Computed values

## Rb3In(OH)6 (space group R-3c)
r²SCAN results
electron mass (in the ab plane): 0.49 m_e
electron mass (along c): 0.44 m_e

## Tl₂ZrI₄Cl₂ (space group C2/m, monoclinic)
r²SCAN+rVV10 results
electrons per atom (filled shells, Cl 3p): 5.4
band centre from the valence band top (filled shells, Cl 3p): -2.65 eV

## RuRhGa₂ (space group Fm3̄m, cubic), 99Ru Mössbauer parameters
r²SCAN results
isomer shift against Ru metal (Ru): -0.64 mm/s
quadrupole coupling (Ru): 0.00 mm/s

## SrMg8Ir4 (space group I4/mmm)
r²SCAN results
states at the Fermi level: 0.53 per eV per atom